DFT results

VTaCO (space group P-6m2), on the lattice of VTaCN by PBEsol => total magnetic moment per atom 0.00 μB per atom
dinickel silicide (space group I4/mmm), on the lattice of Pt2Si by revPBE => total magnetic moment per atom 0.00 μB per atom
AgCo2Ge (space group Fm-3m), on the lattice of LiCo2Ge by LDA (VWN) => total magnetic moment per atom 0.00 μB per atom
cobalt monoaluminide (space group Pm-3m), on the lattice of RuAl by PBEsol => total magnetic moment per atom 0.00 μB per atom
NiTe (space group P63/mmc), on the lattice of PdTe by r²SCAN+rVV10 => total magnetic moment per atom 0.00 μB per atom
titanium nickel stannide (space group F-43m), on the lattice of HfNiSn by WC => total magnetic moment per atom 0.00 μB per atom
nickel(II) selenide (space group P6<sub>3</sub>/mmc), on the lattice of NiS by PW91 => total magnetic moment per atom 0.00 μB per atom
CoTi<sub>3</sub> (space group P4/mmm) by PBEsol => total magnetic moment per atom 0.06 μB per atom
HfZrV<sub>2</sub>N<sub>4</sub> (space group P4/mmm) by LDA => total magnetic moment per atom 0.00 μB per atom
NiWMoAl (space group F-43m), on the lattice of TiWMoAl by PBEsol => total magnetic moment per atom 0.00 μB per atom
B2 NiGa (space group Pm-3m), on the lattice of NiAl by PBE => total magnetic moment per atom 0.00 μB per atom
vanadium(II) selenide (space group P6<sub>3</sub>/mmc) by HSE03 (remark: not the ground state) => total magnetic moment per atom 1.47 μB per atom
L21 HfNi<sub>2</sub>Al, on the lattice of HfNi2Ga by LDA => total magnetic moment per atom 0.00 μB per atom
CoGa (space group Pm-3m), on the lattice of RuGa by LDA => total magnetic moment per atom 0.00 μB per atom
PtRhCu2 (space group I-4m2) by PBEsol => total magnetic moment per atom 0.09 μB per atom
L12 Ni3Ge (space group Pm-3m), on the lattice of Ni3Si by PBEsol => total magnetic moment per atom 0.00 μB per atom